Computed values

[the mean of r2SCAN and BEEF-vdW] O* on the Ir(111)-supported Rh monolayer with +2% applied strain: O adsorption energy at 1/4 ML coverage = -2.05 eV, differential O chemisorption energy (1/4 → 1/2 ML) = -1.68 eV, energy of adsorption of additional oxygen from 1/2 up to 1 monolayer coverage = -1.11 eV, energy change on swapping the surface and subsurface layers under oxygen = 0.18 eV per atom
[BEEF-vdW (Quantum ESPRESSO)] oxygen adsorbed on a single atomic layer of technetium on tungsten (110): O adsorption energy at 1/4 ML coverage = -3.56 eV, differential O chemisorption energy (1/4 → 1/2 ML) = -3.10 eV, energy of adsorption of additional oxygen from 1/2 up to 1 monolayer coverage = -2.55 eV, work-function change Δφ at 1/4 monolayer = 0.52 eV, frequency of the oxygen vibration normal to the surface at 1/4 ML coverage = 484 cm^-1
[HSE06 (our DFT code)] O* on the Pt(111)-supported Re monolayer with +3% applied strain: O adsorption energy at 1/4 ML coverage = -3.96 eV, differential O chemisorption energy (1/4 → 1/2 ML) = -3.55 eV, work-function change Δφ at 1/4 monolayer = -0.27 eV
[r2SCAN (VASP, four layers)] oxygen on a monolayer of Ir on Ir on Pt(111) at +0.6% strain: O adsorption energy at 1/4 ML coverage = -1.96 eV, work-function change Δφ at 1/4 monolayer = 0.04 eV